First-principles data

a-SiO₁.₆₁N₀.₂₆
functional: r²SCAN+rVV10
remark: a learned potential made the glass; the cells have voids
mean Born charge of N: -1.93 e
mean Born charge of O: -1.66 e
mean Born charge of Si: 3.18 e